Q: What does r2SCAN+D3(BJ)-ATM give for Nb2Te3 (P2_1/m, #11)?
A: The D(E) averaged from about 0.2 eV below to about 0.2 eV above E_F is 0.461 states/eV per atom.